W₂Mo₂Se₇Te (P3m1, No. 156), neutral Se vacancy (site 5 of 7), 36-atom cell / PBE+D3(BJ) / average outward relaxation of the first-neighbor shell around the defect: -0.075 Å / maximum atomic displacement in the host lattice: 0.083 Å
Ni₂In₃ (P3̄m1, No. 164), (0001) face, 5.3 Å film / PBEsol / surface energy γ: 1.18 J m⁻²